| crystal | system | method | remark | ⁶⁷Zn quadrupolar coupling constant C_Q [MHz] | EFG tensor asymmetry |
|---|---|---|---|---|---|
| InGaZnO<sub>4</sub> (amorphous, quench rate = 270 K/ps) | Zn atom (bonded to 5 O; to 4 O without the defect; 3.49 Å from the defect) at an O vacancy holding one H (charge -1; as H on metal; the missing O was bonded to 1 In and 2 Ga; nearest metals Ga at 1.7 Å, Ga at 1.8 Å, In at 2.5 Å, Ga at 3.4 Å and Zn at 3.4 Å) | r2SCAN meta-GGA | such values missed their lab check; a learned potential made the glass; metals trap two of the electrons, and in HSE06 such forms are almost never as stable as charge +1; includes a lasting rearrangement of the glass | 19.8 | 0.25 |